IrPd3As8 in R-3, Si substituting for As (next to 1 As and 3 Pd), 1 in 16 | r2SCAN meta-GGA | ΔE_sub 0.54 eV